We ran r²SCAN+rVV10 on a free-standing (100) slab of nonpolar orthorhombic (Pbcn) ZrO2 with 6 cation layers (indexed with a = 5.0 Å, b = 5.6 Å, c = 5.2 Å, no adsorbates) (remark: not checked against measurements; the Pbcn crystal isn't quite a minimum; it may have no barrier to the lower form; only metastable; the k-mesh can miss a band edge) and found that its ionisation energy (mean of both faces) is 7.06 eV and its electron affinity (mean of both faces) is 3.30 eV.
We ran one-shot HSE06 on r²SCAN+rVV10 orbitals and geometries on a freestanding ZrO2 membrane with (101) faces and 6 cation layers, derived from the tetragonal P42/nmc polymorph (orientation given for a 3.6 × 3.6 × 5.2 Å bulk cell, uncapped, magnesium doping in the outermost cation plane, 1 Mg in place of Zr with 1 oxygen vacancy per 45 Å² cell) (remark: not checked against measurements; the k-mesh can miss a band edge) and found that its ionisation energy (face near the dopants) is 7.26 eV, its ionisation energy (far face) is 7.48 eV, its electron affinity (face near the dopants) is 2.18 eV, its electron affinity (far face) is 2.40 eV and its calculated band gap (counting any surface states) is 5.08 eV.
We ran one-shot HSE06 on r²SCAN+rVV10 orbitals and geometries on a freestanding Hf0.5Zr0.5O2 membrane with (100) faces and 8 cation layers, derived from the tetragonal P42/nmc polymorph (indices defined for lattice constants 3.6, 3.6, 5.2 Å, hafnium and zirconium occupying alternate planes, double-sided adsorption with 5 H2O per side in a 37 Å² cell) (remark: not checked against measurements; it may have no barrier to the lower form; some molecules are loosely bound and turn easily; sensitive to the arrangement of H; only metastable; the k-mesh can miss a band edge) and found that its ionisation energy (mean of both faces) is 6.70 eV and its electron affinity (mean of both faces) is 0.76 eV.
We ran one-shot HSE06 on r²SCAN+rVV10 orbitals and geometries on a free-standing (101) film of 6 cation layers cut from anatase (I41/amd) TiO2 (2×1 cell, bare, doped with 1 Si for Ti per 39 Å² cell, dopants in the second cation layer) (remark: not checked against measurements; the k-mesh can miss a band edge) and found that its ionisation energy (face near the dopants) is 8.37 eV and its ionisation energy (far face) is 8.38 eV.
We ran one-shot HSE06 on r²SCAN+rVV10 orbitals and geometries on a substrate-free Hf0.5Zr0.5O2 film 6 cation layers thick, cut parallel to the (001) plane of the monoclinic P21/c crystal (planes alternating Hf and Zr, 2×1 in-plane supercell, unpassivated, 1 Mg substituting Hf plus 1 O vacancy per 53 Å² surface cell, dopants in the second cation layer from the lower-vacuum-level face of the undoped film) (remark: not checked against measurements; the k-mesh can miss a band edge) and found that its ionisation energy (face with the higher vacuum level before doping) is 8.88 eV, its ionisation energy (face with the lower vacuum level before doping) is 8.89 eV, its electron affinity (face with the higher vacuum level before doping) is 3.22 eV, its electron affinity (face with the lower vacuum level before doping) is 3.23 eV and its calculated band gap (counting any surface states) is 5.65 eV.
We ran r²SCAN+rVV10 on a free-standing (111) film of 6 cation layers cut from polar orthorhombic (Pca21) Hf0.5Zr0.5O2 (polar axis c, Hf and Zr in alternate planes, with 1 × (OH⁻ added on the positive face and H⁺ added on the negative face), doped with 2 Gd for Hf and 1 O vacancy per 45 Å² cell, dopants in the outermost cation layer at the polarization's positive face) (remark: not checked against measurements; includes a lasting rearrangement of the host; sensitive to the arrangement of H; the k-mesh can miss a band edge; 4f levels left out) and found that its ionisation energy (polarization's positive face) is 6.02 eV, its ionisation energy (polarization's negative face) is 6.28 eV, its electron affinity (polarization's positive face) is 1.62 eV, its electron affinity (polarization's negative face) is 1.88 eV and its calculated band gap (counting any surface states) is 4.40 eV.
When a free-standing TiO2(110) thin film (rutile, P42/mnm, 6 cation layers) (1 Y (on Ti) + 1 H (interstitial) per 38 Å² 2×1 cell, clean faces, dopants in the first cation layer) is calculated with r²SCAN+rVV10 (remark: not checked against measurements; the k-mesh can miss a band edge), the ionisation energy (face near the dopants) is 6.38 eV, the ionisation energy (far face) is 7.62 eV, the electron affinity (face near the dopants) is 4.03 eV, the electron affinity (far face) is 5.28 eV and the calculated band gap (counting any surface states) is 2.35 eV.
We ran one-shot HSE06 on r²SCAN+rVV10 orbitals and geometries on a freestanding HfO2 membrane with (101) faces and 6 cation layers, derived from the tetragonal P42/nmc polymorph (indexed on a 3.6 × 3.6 × 5.2 Å cell, with 2 H2O taken up on each face, doped with 2 La for Hf and 1 O vacancy per 45 Å² cell, dopants in the second cation layer at the face with the lower vacuum level before doping) (remark: not checked against measurements; sensitive to the arrangement of H; the k-mesh can miss a band edge) and found that its ionisation energy (face with the higher vacuum level before doping) is 7.71 eV, its ionisation energy (face with the lower vacuum level before doping) is 7.42 eV, its electron affinity (face with the higher vacuum level before doping) is 2.24 eV, its electron affinity (face with the lower vacuum level before doping) is 1.96 eV and its calculated band gap (counting any surface states) is 5.46 eV.
We ran r²SCAN+rVV10 on a substrate-free ZrO2 film 6 cation layers thick, cut parallel to the (-111) plane of the monoclinic P21/c crystal (bare slab, 2 Nd_Zr + 1 V_O per 44 Å² cell, Nd in the topmost cation layer) (remark: not checked against measurements; the k-mesh can miss a band edge; 4f levels left out) and found that its ionisation energy (face near the dopants) is 5.56 eV, its ionisation energy (far face) is 6.85 eV, its electron affinity (face near the dopants) is 1.67 eV, its electron affinity (far face) is 2.96 eV and its calculated band gap (counting any surface states) is 3.89 eV.
We ran r²SCAN+rVV10 on a substrate-free ZrO2 film 6 cation layers thick, cut parallel to the (-111) plane of the monoclinic P21/c crystal (bare slab, 1 Ca_Zr + 1 V_O per 44 Å² cell, Ca in the topmost cation layer) (remark: not checked against measurements; the k-mesh can miss a band edge) and found that its ionisation energy (face near the dopants) is 6.01 eV, its ionisation energy (far face) is 6.85 eV, its electron affinity (face near the dopants) is 2.12 eV, its electron affinity (far face) is 2.95 eV and its calculated band gap (counting any surface states) is 3.89 eV.
We ran one-shot HSE06 on r²SCAN+rVV10 orbitals and geometries on a substrate-free ZrO2 film 6 cation layers thick, cut parallel to the (001) plane of the monoclinic P21/c crystal (1 Ge (on Zr) per 54 Å² 2×1 cell, clean faces, dopants in the first cation layer) (remark: not checked against measurements; the k-mesh can miss a band edge) and found that its ionisation energy (face near the dopants) is 8.63 eV, its ionisation energy (far face) is 8.86 eV, its electron affinity (face near the dopants) is 3.14 eV, its electron affinity (far face) is 3.37 eV and its calculated band gap (counting any surface states) is 5.49 eV.
When a freestanding HfO2 membrane with (110) faces and 8 cation layers, derived from the tetragonal P42/nmc polymorph (indexed with a = 3.6 Å, b = 3.6 Å, c = 5.2 Å, no adsorbates) is calculated with HSE06 on r²SCAN+rVV10 geometries (remark: not checked against measurements; it may have no barrier to the lower form; only metastable; the k-mesh can miss a band edge), the ionisation energy (face with the higher vacuum level) is 8.26 eV, the ionisation energy (face with the lower vacuum level) is 8.18 eV, the electron affinity (face with the higher vacuum level) is 3.04 eV and the electron affinity (face with the lower vacuum level) is 2.96 eV.
We ran one-shot HSE06 on r²SCAN+rVV10 orbitals and geometries on a substrate-free HfO2 film 6 cation layers thick, cut parallel to the (-111) plane of the monoclinic P21/c crystal (scandium doping in the second cation plane, 2 Sc in place of Hf plus 1 O vacancy per 44 Å², bare surfaces) (remark: not checked against measurements; includes a move of the O vacancy to the surface; the k-mesh can miss a band edge) and found that its ionisation energy (face near the dopants) is 6.87 eV, its electron affinity (face near the dopants) is 1.57 eV and its electron affinity (far face) is 2.29 eV.
When an unsupported monoclinic θ-Al2O3(001) film (C2/m, 6 cation layers) (indices referred to a 11.8 × 2.9 × 5.6 Å cell, in-plane lattice parameters optimized, as-cut areas used, clean surfaces) is calculated with HSE06 on r²SCAN+rVV10 geometries (remark: not checked against measurements; the k-mesh can miss a band edge), the ionisation energy (mean of both faces) is 9.47 eV and the electron affinity (mean of both faces) is 4.49 eV.
We ran r²SCAN+rVV10 on an unsupported (0001) slab of corundum-type α-Al2O3 (space group R-3c) containing 7 cation layers (indexed on a 4.8 × 4.8 × 13.0 Å cell, 2×2 cell, bare, 2 Mg for Al and 1 O vacancy per 78 Å² cell, dopants in the middle layers) (remark: not checked against measurements; the k-mesh can miss a band edge) and found that its ionisation energy (mean of both faces) is 6.67 eV, its electron affinity (mean of both faces) is 2.48 eV and its calculated band gap (counting any surface states) is 4.19 eV.
We ran one-shot HSE06 on r²SCAN+rVV10 orbitals and geometries on a free-standing (010) film of 6 cation layers cut from polar orthorhombic (Pca21) HfO2 (polar axis c, 2×1 cell, bare, doped with 1 Si for Hf per 53 Å² cell, dopants in the second cation layer at the face with the higher vacuum level before doping) (remark: not checked against measurements; the k-mesh can miss a band edge) and found that its ionisation energy (face with the higher vacuum level before doping) is 8.64 eV, its ionisation energy (face with the lower vacuum level before doping) is 8.88 eV, its electron affinity (face with the higher vacuum level before doping) is 3.16 eV, its electron affinity (face with the lower vacuum level before doping) is 3.40 eV and its calculated band gap (counting any surface states) is 5.48 eV.
We ran r²SCAN+rVV10 on an unsupported 6-cation-layer (010) slab cleaved from ferroelectric o-HfO2 (Pca21) (polar axis c, 2×1 cell, bare, doped with 2 Gd for Hf and 1 O vacancy per 53 Å² cell, dopants in the outermost cation layer at the face with the higher vacuum level before doping) (remark: not checked against measurements; the k-mesh can miss a band edge; 4f levels left out) and found that its ionisation energy (face with the higher vacuum level before doping) is 6.25 eV, its ionisation energy (face with the lower vacuum level before doping) is 8.12 eV, its electron affinity (face with the higher vacuum level before doping) is 2.55 eV, its electron affinity (face with the lower vacuum level before doping) is 4.42 eV and its calculated band gap (counting any surface states) is 3.70 eV.
We ran one-shot HSE06 on r²SCAN+rVV10 orbitals and geometries on a freestanding Hf0.5Zr0.5O2 membrane with (101) faces and 6 cation layers, derived from the tetragonal P42/nmc polymorph (indexed on a 3.6 × 3.6 × 5.2 Å cell, Hf and Zr in alternate planes, bare, doped with 1 Ce for Hf per 45 Å² cell, dopants in the outermost cation layer) (remark: not checked against measurements; the k-mesh can miss a band edge) and found that its ionisation energy (face near the dopants) is 7.50 eV, its ionisation energy (far face) is 7.89 eV, its electron affinity (face near the dopants) is 2.93 eV, its electron affinity (far face) is 3.32 eV and its calculated band gap (counting any surface states) is 4.57 eV.
We ran r²SCAN+rVV10 on a free-standing (01-11) film of 6 cation layers cut from hexagonal (P-3m1) La2O3 (indexed on a 3.9 × 3.9 × 6.1 Å cell, 2×1 cell, with 3 HF taken up on each face per 55 Å² cell) (remark: not checked against measurements; sensitive to the arrangement of H; the k-mesh can miss a band edge) and found that its ionisation energy (mean of both faces) is 5.72 eV, its electron affinity (mean of both faces) is 1.46 eV and its calculated band gap (counting any surface states) is 4.25 eV.